| Formula | Symmetry | Functional | E<sub>f</sub> [eV per atom] |
|---|---|---|---|
| Ir<sub>3</sub>Ru | Cmmm | r²SCAN | 0.0 |